Simulation summary

Calculations on langasite Ba3Fe3O14Si2Ta with HSE06 yield a formation energy of -2.69 eV/atom.

With r2SCAN, we obtain for Ga8RuSc2 in P4/mmm a formation energy of -0.49 eV/atom.

With r²SCAN+rVV10, we obtain for Ag2AlGaS4 in I-4 a formation energy of -0.76 eV/atom.

With r2SCAN, we obtain for NTi2Zr in Cmmm a formation energy of -1.10 eV/atom.